First-principles data

We ran r²SCAN+rVV10 on a CuBC₄N₄(110) slab (P4̄3m) and found that its surface energy is 0.36 J/m².

We ran r²SCAN+rVV10 on a cubic TaSrO₃(100) slab and found that its surface energy is 1.37 J/m².

When a TiCa₁₆Ge₁₅O₄₈(011̄) slab (P1̄) is calculated with r2SCAN meta-GGA, the surface energy is 1.38 J/m².

We ran r2SCAN meta-GGA on a SnPdY(112̄1) slab (P6̄2m) and found that its surface energy is 1.09 J/m².

We ran r²SCAN+rVV10 on a Li₈As₂Se(110) slab (Immm) and found that its surface energy is 0.47 J/m².

We ran r2SCAN meta-GGA on the (001) surface of Mn3RuAl4 (Pmma) and found that its surface energy is 1.72 J/m².

When a Ca₄As₂Se(100) slab (I4̄2d) is calculated with r2SCAN meta-GGA, the surface energy is 0.68 J/m².

We ran r²SCAN+rVV10 on a Ga₃TcN₂₀O₅₆(101) slab (I4̄) (remark: perhaps lowered by a distortion) and found that its surface energy is 0.25 J/m².

We ran DFT (PBEsol) on a rock-salt LaSe(100) slab and found that its surface energy is 0.57 J/m².

When a ZnZr₃N(001) slab (Cmcm) is calculated with r2SCAN meta-GGA, the surface energy is 1.98 J/m².

When a Ruddlesden-Popper PbBa₂O₄(001) slab (I4/mmm) is calculated with r²SCAN+rVV10, the surface energy is 0.77 J/m².

We ran r2SCAN meta-GGA on an In₃AuPd₅(112̄2) slab (P6₃/mcm) and found that its surface energy is 1.18 J/m².